the gas-phase reaction S(NEt2)2 → S(NHEt)(NEt2) + C2H4 by ωB97M-V//PBE0-D3(BJ) (remark: not checked against measurements) => reaction enthalpy at 298 K 78.8 kJ/mol, Gibbs energy of reaction at 298 K and 1 bar 29 kJ/mol, Gibbs energy of reaction at 500 K and 1 bar -6 kJ/mol, Gibbs energy of reaction at 700 K and 1 bar -41 kJ/mol
homogeneous gas reaction in which Nb(CH3)3Cl2 and SiH2Cl2 swap ligands to yield Nb(CH3)2Cl3 and SiH2ClCH3 by PW6B95-D3(BJ)//ωB97X-D3(BJ) (remark: not checked against measurements) => reaction enthalpy at 298 K -66.1 kJ/mol